Computed values

At the DFT-LDA level, CoPd₃ (P4/mmm) (-2% biaxial strain in the (001) plane) shows a volume of 13 Å³/atom.

At the vdW-DF2 level, Na2YSbO4 (P2/m) shows a formation enthalpy of -2.4 eV/atom.

At the DFT-LDA level, MgPtO₃ (Cmcm) shows an average electron effective mass of 1.20 m_e.

According to HSE06 hybrid DFT, ZnAl2B6 (P6/mmm) (on the lattice of MgAl2B6) has a density of states within about 0.2 eV of the Fermi energy of 0.082 states/eV per atom.

At the GGA-PBEsol level, IrPd (P4/mmm) shows an electrical resistivity at 300 K of 8 μΩ-cm.

At the HSE06+D3(BJ) level, ScGeTe₃ (P3̄1m) shows a calculated band gap of 0.8 eV.

At the r2SCAN meta-GGA level, Hf₂CS (R3m) (remark: doubtful: the average over energy may be far from the value at the Fermi level itself, and can even change the other way) shows a density of states within about 0.2 eV of the Fermi energy of 0.103 states/eV per atom.

According to r2SCAN meta-GGA, CaZn₂Al (R3̄m) has a volume of 21 Å³/atom.

At the PBEsol+DMFT level, beta-MoGe2 (I4/mmm) (-0.8% uniaxial strain along [001]) shows a max. long-lived d moment (PM state) of 0.045 μB, a maximum instantaneous local moment of a d shell of 1.710 μB and a quasiparticle mass renormalisation of 1.067.

According to HSE06 hybrid DFT, SrAg₂S₂ (P3̄m1) has a frequency of the lowest Γ-point optical mode (negative values denote imaginary frequencies) of 65.39 1/cm.

At the HSE06 hybrid DFT level, Cs₃Ag₂Cl₂Br₃ (I4/mmm) (-1% uniaxial strain along [110]) shows a calculated band gap of 3.6 eV.

According to mBEEF, YFe₂GeSi (I4mm) (+1.5% biaxial strain in the (001) plane, other dimensions held) (remark: doubtful: it relaxed to a cell whose proportions differ from the given one's by over 8%) has a magnetic moment per atom of 1.0 μ_B/atom.

According to r2SCAN meta-GGA, VRuCoPt (P1̄) has an a of 3.609 Å, a cell parameter along the b axis of 3.685 Å, a unit-cell edge length c of 3.862 Å, a mass density of 13.13 g/cm3, an average nearest-neighbor distance of 2.579 Å and a mean interatomic distance between vanadium and its 12 nearest neighbouring atoms of 2.630 Å.

According to GGA-PBEsol, ordered Na₀.₅Li₁.₅S (P4̄m2) has a formation enthalpy of -1.2 eV/atom.

According to PET-OMat-S (machine-learned potential), CuCoP (P4/nmm) (remark: doubtful: the cell is unstable against strain in DFT) has an elastic stiffness coefficient c44 of 8.09 GPa and a VRH Poisson's ratio of 0.411.

According to BEEF-vdW, Ba₂CoGa (R3m) has a density of states within about 0.2 eV of the Fermi energy of 1.249 states/eV per atom.

According to r2SCAN meta-GGA, NaHgBiS4 (I-4) has a volume of 30 Å³/atom.

At the HSE06 hybrid DFT level, ordered Cd₀.₂₅Hg₀.₂₅Zn₀.₅S (P4̄2m) shows a volume of 23 Å³/atom.

According to MACE-MPA-0 (machine-learned potential), GaPOSeS2 (P1) has a shear modulus (VRH average) of 14.22 GPa, a Young's modulus (Voigt–Reuss–Hill average) of 34.97 GPa, a highest Γ-point phonon frequency of the simulation cell of 910.4 1/cm, a ΔE_mix vs. P1 GaPOS₃ and P1 GaPOSe₃ of 0.592 meV atom⁻¹, a VRH Poisson's ratio of 0.229 and a polycrystalline longitudinal elastic wave velocity vl of 3.615 km/s.

According to r2SCAN meta-GGA, CrRu₂Zn (Fm3̄m) (at 10 GPa) has a density of states within about 0.2 eV of the Fermi energy of 0.538 states/eV per atom and a mean Fermi speed of 3.136 10⁵ m/s.

At the GGA-PBEsol level, Ga₄Al₃As₇ (R3m) shows a polycrystalline longitudinal elastic wave velocity vl of 5.228 km/s, a speed of sound (shear waves, polycrystal) of 3.003 km/s and a Debye temperature from elastic constants of 350.6 K.

As measured, MgSiO3 (enstatite, Pbca) has a band gap of 8.8 eV (300 K, normal-incidence specular reflectance). At the GGA-PBEsol level, MgSiO3 (C2/m) shows a calculated band gap of 4.5 eV.

According to GGA-PBEsol, ordered AuGa₀.₅Al₀.₅O₂ (Pnnm) has a compression modulus of 183 GPa.

According to rigid-ion Morse (force field), LiFeZrSnO₆ (R3) (remark: not the ground state) has an elastic stiffness coefficient c44 of 65.76 GPa, a highest Γ-point phonon frequency of the simulation cell of 803.4 1/cm, a ΔE_mix vs. R3 LiFeSn₂O₆ and R3 LiFeZr₂O₆ of 2.079 meV atom⁻¹, a VRH Poisson's ratio of 0.295, a polycrystalline longitudinal elastic wave velocity vl of 6.878 km/s and a speed of sound (shear waves, polycrystal) of 3.712 km/s.